Crystal; Symmetry; Theory; Electron effective mass [m_0]
Mn2HfTe4; C2/m, No. 12; r²SCAN+rVV10; 0.25